Formula	Case	Theory	Remark	Built-in bias Vbi (TE minus BE electron barrier, D = 0) [V]
orthorhombic (Pca2_1) Hf0.5Zr0.5O2(111) ferroelectric capacitor with Ru(0001) electrodes at zero bias	6 cation planes thick, ordered alloy, hcp Ru strained to fit the film, abrupt single-domain model, polarization counted from cubic fluorite, with 1/2 O added and 1/2 H added for each outermost cation at its top interface	PBEsol on r2SCAN+rVV10 geometries	not checked against measurements; such voltages were far off in lab checks, mostly with the wrong sign	0.35
orthorhombic (Pca2_1) Hf0.5Zr0.5O2(001) ferroelectric capacitor with Mo(110) electrodes at zero bias	8 cation planes thick, ordered alloy, bcc Mo strained to fit the film, abrupt single-domain model, polarization counted from cubic fluorite, with 1/6 O removed for each outermost cation at its top interface	PBEsol on r2SCAN+rVV10 geometries	not checked against measurements; such voltages were far off in lab checks, mostly with the wrong sign	0.06
MFM capacitor at V = 0 (film: Pca21 Hf0.5Zr0.5O2 (001), both electrodes: TiN (111) with Ti termination)	8 cation planes thick, ordered alloy, rock-salt TiN strained to fit the film, abrupt single-domain model, polarization counted from cubic fluorite, with 1/2 O removed for each outermost cation at its top interface	PBEsol on r2SCAN+rVV10 geometries	not checked against measurements; such voltages were far off in lab checks, mostly with the wrong sign	0.14
orthorhombic (Pca2_1) Hf0.5Zr0.5O2(001) ferroelectric capacitor with W(110) electrodes at zero bias	8-cation-layer ordered-alloy film, bcc-W electrodes strained to the film lattice, monodomain, sharp interfaces, P relative to cubic fluorite, top interface with 1/2 extra F per terminal cation	LDA on r2SCAN+rVV10 geometries	not checked against measurements; such voltages were far off in lab checks, mostly with the wrong sign	-0.09